Computed values

formula & symmetry & case & theory & average nearest-neighbor distance [Å] & shortest S–X distance (X in the first shell) [Å] & d$_{max}$ from S to its first coordination shell [Å] \\
\hline
trigonal elemental sulfur (S) & No. 152 & under biaxial strain of +2.4% in the (11-20) plane, other dimensions fixed & PBE+D3(BJ) & 2.088 & 2.088 & 2.088 \\